{"formula": "monoclinic HfO2", "sg": "P21/c", "case": "interstitial Ag, net spin 0 μB at charge +3 and 1 μB at charge +2", "xc": "r2SCAN", "remark": "such values missed their lab check", "Franck–Condon relaxation energy in charge state +3 after a vertical transition from charge state +2 [eV]": 0.85, "Huang–Rhys factor in charge state +3, starting from the geometry of charge state +2": 18, "effective harmonic phonon energy of the q = +3 potential energy curve in the +3/+2 configuration coordinate diagram [meV]": 38, "Franck–Condon relaxation energy in charge state +2 after a vertical transition from charge state +3 [eV]": 1.04, "Huang–Rhys factor in charge state +2, starting from the geometry of charge state +3": 24, "effective harmonic phonon energy of the q = +2 potential energy curve in the +3/+2 configuration coordinate diagram [meV]": 38}